Simulation summary

Crystal & Space group & Case & measured & Method & Result \\
\hline
ScNb3S6 & P6322 & - & - & DFT (r2SCAN) & shear modulus 64 GPa; Young's modulus 157 GPa \\
Mg9Ni6Ga4O21 & Cm & - & - & hybrid DFT (HSE06) & computed band gap 3.94 eV \\
monoclinic Ac$_2$MgS$_6$Ti & No. 14 & (010) facet & - & r2SCAN+rVV10 & ionization potential 6.34 eV \\
rhombohedral ordered Hf$_{0.75}$Zr$_{2.25}$O & No. 155 & - & - & DFT (r2SCAN) & shear modulus 71 GPa; Young's modulus 182 GPa \\
Ti8Fe8Co15 & F-43m & (110) surface & - & DFT (r2SCAN) & surface energy 2.41 J/m² \\
cubic AgSnY & No. 216 & - & - & DFT (r2SCAN) & shear modulus 39 GPa; Young's modulus 99 GPa \\
rhombohedral BaO$_2$Yb & No. 166 & - & - & DFT (LDA) & shear modulus 71 GPa; Young's modulus 176 GPa \\
orthorhombic Ga$_2$Te$_3$ & No. 58 & - & Ga2Te3 (F-43m): formation enthalpy -199 kJ/mol, or -0.4125 eV/atom (298 K, calorimetry) & r2SCAN+rVV10 & energy of formation -0.33 eV per atom \\